## Sr2ZrPbO6 [P4/m], on the lattice of Sr2ZrSnO6
DFT-PBEsol results
mean distance to the nearest neighbour: 2.159 Å
mean distance from the Pb site to its 6 nearest neighbours: 2.110 Å

## BaNbO3 [P63/mmc], on the lattice of BaRuO3
DFT-PBEsol results
mean distance to the nearest neighbour: 2.181 Å
mean distance from the Nb site to its 6 nearest neighbours: 2.021 Å

## Ge1 S1 Se1, 2D sheet
DFT (LDA) results
mean distance to the nearest neighbour: 2.426 Å
height between the outermost atoms: 3.034 Å
lattice constant a: 3.467 Å
lattice constant b: 5.966 Å
mean distance from the Ge site to its 6 nearest neighbours: 2.464 Å

## InGa2N3 [P3m1], +4.5% shear strain between [11-20] and [0001]
DFT-PBEsol results
mean distance to the nearest neighbour: 1.981 Å
shortest distance from N to its first shell of neighbours: 1.923 Å
longest distance from N to its first shell of neighbours: 2.175 Å

## Sr2ZrSnO6 [I4/m], on the lattice of Sr2TiSnO6
DFT-PBEsol results
mean distance to the nearest neighbour: 2.111 Å
mean distance from the Zr site to its 6 nearest neighbours: 2.032 Å

## AgPbF₆ (silver lead fluoride) [P1̄], on the lattice of AgSnF6
DFT-PBE results
mean distance to the nearest neighbour: 2.084 Å
mean distance from the Pb site to its 6 nearest neighbours: 2.111 Å

## Bi₃Sb₅ (bismuth antimonide) [R3m], +1.5% biaxial strain in the (0001) plane, other dimensions held
DFT-PBEsol results
mean distance to the nearest neighbour: 2.979 Å
shortest distance from Sb to its first shell of neighbours: 2.942 Å
longest distance from Sb to its first shell of neighbours: 3.484 Å

## La₂NiZnSb₄ (lanthanum nickel zinc antimonide) [P4̄m2], -2.4% biaxial strain in the (110) plane, other dimensions held
DFT-PBEsol results
mean distance to the nearest neighbour: 2.846 Å
shortest distance from Ni to its first shell of neighbours: 2.633 Å
longest distance from Ni to its first shell of neighbours: 2.633 Å

## As3 N5 [Imm2], +2.4% biaxial strain in the (100) plane, other dimensions held
DFT-r2SCAN results
mean distance to the nearest neighbour: 1.818 Å
shortest distance from As to its first shell of neighbours: 1.745 Å
longest distance from As to its first shell of neighbours: 1.889 Å

## CdCl₂ (cadmium(II) chloride) [R3̄m], +1.5% shear strain between [1-100] and [0001]
r2SCAN+D3(BJ) results
mean distance to the nearest neighbour: 2.639 Å
shortest distance from Cd to its first shell of neighbours: 2.639 Å
longest distance from Cd to its first shell of neighbours: 2.643 Å

## Cl1 Sc1 Te1, 2D sheet, +3% biaxial strain in its plane
DFT-PBEsol results
mean distance to the nearest neighbour: 2.737 Å
height between the outermost atoms: 3.046 Å
shortest distance from Te to its first shell of neighbours: 2.815 Å
longest distance from Te to its first shell of neighbours: 2.815 Å

## WC-type niobium mononitride [P6̄m2], +3% biaxial strain in the (0001) plane, other dimensions held
DFT-PBEsol results
mean distance to the nearest neighbour: 2.255 Å
shortest distance from Nb to its first shell of neighbours: 2.255 Å
longest distance from Nb to its first shell of neighbours: 2.255 Å

## CoPdBr4, sheet
DFT-PBEsol results
mean distance to the nearest neighbour: 2.526 Å
height between the outermost atoms: 2.860 Å
lattice constant a: 3.679 Å
lattice constant b: 6.434 Å
mean distance from the Pd site to its 6 nearest neighbours: 2.599 Å

## ZnCdSc₄Se₈ (zinc cadmium scandium selenide) [C2], on the lattice of ZnCdIn4Se8
DFT-PBEsol results
mean distance to the nearest neighbour: 2.515 Å
mean distance from the Sc site to its 4 nearest neighbours: 2.556 Å

## GaAlP₂ (gallium aluminum phosphide) [Cm], on the lattice of InAlP2
DFT-PBEsol results
mean distance to the nearest neighbour: 2.450 Å
mean distance from the Ga site to its 4 nearest neighbours: 2.455 Å

## Ba₂SrTi₃O₉ (barium strontium titanium oxide) [Pmm2], -3.6% uniaxial strain along [001], other dimensions held
DFT-PBE results
mean distance to the nearest neighbour: 2.093 Å
shortest distance from Sr to its first shell of neighbours: 2.695 Å
longest distance from Sr to its first shell of neighbours: 3.428 Å